Computed values

HfNbZnC (P-3m1, No. 164) by r2SCAN+SOC -> density of states within about 0.2 eV of the Fermi energy 0.574 states/eV per atom
Ga2Al2N3As (P3m1, No. 156), +2% biaxial strain in the (0001) plane by HSE06 -> density of states within about 0.2 eV of the Fermi energy 0.055 states/eV per atom, strain energy 9.599 meV/atom, average in-plane stress (σxx + σyy)/2 (tensile > 0) 5.556 GPa